Calculated properties

Q: What does rev-vdW-DF2 give for the band of the antisymmetric deformation of CH3 bonded to Hf (2 modes per cell) at the reacting site after the step O-H* + Hf(MeCp)2Me(OMe) → O-Hf(MeCp)2Me* + MeOH on α-cristobalite SiO$_2$(101) with a single-silanol density of 4.9 nm⁻² (1.6 nm² cell) (remark: not checked against measurements; the product may have lower forms)?
A: The per-cell infrared absorption intensity for light polarized normal to the surface is 2.9 km/mol.